First-principles data

Formula, Symmetry, Functional, Result
MgAg5Au4, P-1, r²SCAN, number of 4d electrons per silver atom in filled states 9.9; E_F-referenced center of mass of the occupied Ag 4d partial DOS -4.80 eV; number of 5d electrons per gold atom in filled states 9.8; E_F-referenced center of mass of the occupied Au 5d partial DOS -4.50 eV
La4Co2Sn5, C2/m, r²SCAN, number of 5d electrons per lanthanum atom in filled states 2.2; E_F-referenced center of mass of the occupied La 5d partial DOS -2.14 eV; number of 4f electrons per lanthanum atom in filled states 0.2; E_F-referenced center of mass of the occupied La 4f partial DOS -1.51 eV; number of 3d electrons per cobalt atom in filled states 7.8; E_F-referenced center of mass of the occupied Co 3d partial DOS -2.27 eV